transition-state theory on optB88-vdW//r²SCAN+rVV10 (no better than guessing on published processes) predicts that the initial uptake of MoO2Cl2 after the inhibitor bis(dimethylamino)dimethylsilane (100 Pa; a full layer wherever it stays) on bare Mo(110) versus hydroxylated monoclinic ZrO2(-111), with 4.5 bridging OH per nm² (precursor at 10 Pa) (remark: r2SCAN+rVV10 missed its lab check on sticking probabilities; first steps on ideal surfaces, not a film's selectivity; this approach missed its lab check on selectivity; uptake on Mo(110) is rough) has a log10 of the uptake rate ratio of Mo(110) to ZrO2 at 250 °C of 21.0.